Simulation summary

[r2SCAN+rVV10] ScRb₃Cl₆ (Fm-3m): EFG tensor eigenvalue Vzz for Sc = 0.00 ×10²¹ V/m², EFG tensor eigenvalue Vzz for Cl = 3.53 ×10²¹ V/m², chlorine electric field gradient (EFG) asymmetry parameter = 0.00, modulus of the chlorine nuclear quadrupole coupling e²Qq/h = 6.98 MHz, highest ν_NQR(Cl) = 3.49 MHz